Q: What does r²SCAN+rVV10 shifted to the HSE06 gap give for Sr₂SbI [R3̄m]?
A: The calculated energy difference ΔE (absorption onset minus band gap) is 0.30 eV, the threshold energy for direct absorption of 10 per micrometer is 2.34 eV, the absorption coefficient at 589 nm from direct transitions is 3.6 per μm and the theoretical maximum power conversion efficiency of a 0.5 μm thick solar cell from direct absorption is 18.2 %.

Task: estimate the HSE06 result for CsRbSnI₄ [I4mm].
Answer: calculated minimum direct band gap 1.17 eV, bandgap calculated with spin–orbit coupling (SOC) 0.94 eV and calculated smallest same-k valence-to-conduction gap with SOC 0.94 eV

Task: estimate the r²SCAN+rVV10 result for C₁₀H₈CdN₆S₂ [Cmce].
Answer: formation energy per atom 0.02 eV per atom

Q: What does HSE06 give for MgTiSn(PO₄)₃ [R3c]?
A: The calculated E_gap is 2.48 eV.

Q: What does r²SCAN+rVV10 give for C17H13CuN3O6 [C2]?
A: The Pugh ratio (K/G) is 2.06, the longitudinal wave velocity is 4.53 km s⁻¹, the transverse speed of sound is 2.46 km s⁻¹, the average sound velocity is 2.74 km s⁻¹, the Debye characteristic temperature is 387 K and the minimum lattice contribution to the thermal conductivity is 1.2 W/(m·K).

Q: What does r²SCAN+rVV10 give for Ba₂MgBiAs [Cmc2₁]?
A: The elastic constant C44 is 13.2 GPa, the elastic constant C55 is 29.1 GPa and the elastic constant C66 is 27.1 GPa.

Q: What does r²SCAN give for SrZn₆Al₄ [P6̄m2]?
A: The Drude plasma frequency is 5.07 eV, the square root of the mean-square Fermi velocity is 8.03 ×10⁵ m/s, the ρλ is 16.4 ×10⁻¹⁶ Ω m², the plasma frequency along the direction where it is lowest is 4.67 eV, the largest principal value of ωp is 5.80 eV and the figure of merit ρλ along the optimal transport axis is 12.7 ×10⁻¹⁶ Ω m².

Task: estimate the r²SCAN+U result for SrMgNi(PO₄)₂ [P1̄].
Answer: electron effective mass for density of states calculations 17 m_0, 300 K effective density of conduction-band states NC 1.8e+21 cm⁻³, gap to the next-higher conduction band in the same spin channel 0.10 eV, mh 11 m_0, valence band DOS mass 8.8 m_0 and 300 K effective density of valence-band states NV 6.6e+20 cm⁻³